Computed values

| formula | symmetry | system | functional | remark | substitution energy [eV] |
|---|---|---|---|---|---|
| Zr2MoSi2 | P4/mbm | In substituting for Si, 1 in 12 | DFT-r2SCAN | - | 2.39 |
| Ba2CuO3 | Immm, #71 | Hf on the Ba site, on 1 of 10 sublattice sites | AM05 | doubtful: it includes the strain energy of another functional's geometry | -2.04 |